Simulation summary

Q: What does DD-PBE0 on HSE06 geometries give for $\mathrm{Ag_{Ga}}$ in beta-Ga$_2$O$_3$ (space group C2/m, no. 12) (charge 0, spin 1, on the Ga site with 6 O at a mean 2.00 Å, about Cs symmetry, nucleus: O with 2 Ga at 1.83 to 1.93 Å and 1 Ag at 2.11 Å, 2.11 Å from the atom with the most spin, mean of 2 alike)?
A: The isotropic part of the ¹⁷O hyperfine tensor is -34.8 MHz, the ¹⁷O anisotropic hfi parameter (A∥ − a)/2 is -19.7 MHz, the ¹⁷O nuclear quadrupole coupling e²Qq/h is 6.11 MHz and the net spin within the atom's Voronoi cell is 0.229 electrons.

Task: estimate the PBEsol on HSE06 geometries result for $\mathrm{Co_{Ti}}$ in rutile TiO$_2$ (charge -1, spin 2, about D2h symmetry, nucleus: O with 3 Ti at 1.94 to 1.99 Å, 4.5 Å from the atom with the most spin, mean of 2 alike) (remark: the ground state is unsure).
Answer: isotropic part of the ¹⁷O hyperfine tensor -0.46 MHz, ¹⁷O anisotropic hfi parameter (A∥ − a)/2 -0.24 MHz and net spin within the atom's Voronoi cell 0.007 electrons

Q: What does PBEsol on HSE06 geometries give for F on O's site next to Sc on Mg's site in MgO (space group Fm-3m) (charge 0, spin 1, about Cs symmetry, nucleus: O with 5 Mg at 2.02 to 2.14 Å and 1 Sc at 2.19 Å, 2.19 Å from the atom with the most spin, mean of 2 alike) (remark: the ground state is unsure; not a gapped ground state in this method)?
A: The isotropic part of the ¹⁷O hyperfine tensor is -21.3 MHz, the ¹⁷O anisotropic hfi parameter (A∥ − a)/2 is -2.74 MHz, the ¹⁷O nuclear quadrupole coupling e²Qq/h is -0.67 MHz and the net spin within the atom's Voronoi cell is 0.053 electrons.

Q: What does r²SCAN on HSE06 geometries give for Mg on Hf's site next to Nb on Hf's site in monoclinic HfO2 (space group P21/c) (charge -2, spin 1/2, about C1 symmetry, nucleus: O with 1 Nb at 1.92 Å, 1 Mg at 2.05 Å and 1 Hf at 2.08 Å, 1.92 Å from the atom with the most spin) (remark: in a test radical the isotropic part was over 25% off the all-electron value)?
A: The isotropic part of the ¹⁷O hyperfine tensor is -0.10 MHz and the ¹⁷O anisotropic hfi parameter (A∥ − a)/2 is -5.70 MHz.